Computed values

With MS1, we obtain for Ti₂Pt₂S₆TeSe [#8] (remark: doubtful: it includes the strain energy of another functional's geometry) an E_form of -0.8 eV/atom.
Calculations on AlP [#136] with GW (G0W0@PBE) yield a calculated min. direct gap of 2.649 eV. Experimentally, AlP (F-43m) has a smallest direct gap of 3.6 eV (298 K).
With r²SCAN, we obtain for Na₂SnGeTe₄ [#42] a calculated density of 4.177 g/cm³, an average nearest-neighbor distance of 2.764 Å, a unit cell dimension a of 8.460 Å, a b-axis lattice constant of 10.51 Å, a c of 13.38 Å and a ⟨dNN⟩ (Na site, 4-fold coordination) of 3.076 Å.
Calculations on MgAgVO4 [I-4] with HSE06 (remark: doubtful) yield an effective mass of electrons of 1.30 m_e.
Calculations on BeCu₂GeTe₃Se [#1] with HSE06 yield an energy relative to the composition-weighted average of BeCu₂GeTe₄ and BeCu₂GeSe₄ in their I4̄ forms of 12.06 meV/atom.
Calculations on Cu₂Al₃ [#164] with SCAN yield a DOS near EF (about ±0.4 eV) of 0.238 states/eV per atom.
With SevenNet-0 (machine-learned potential), we obtain for Ba₂CuAl₇ [#115] a V/N of 23 Å3/atom.
Calculations on ordered Sn₀.₂₅Si₀.₇₅ [#59] (ε_[010] = -1.5%, uniaxial) with GFN1-xTB (tight binding) yield an energy relative to the unstrained structure of 1.662 meV/atom and a σ (uniaxial, tension positive) of -1.482 GPa.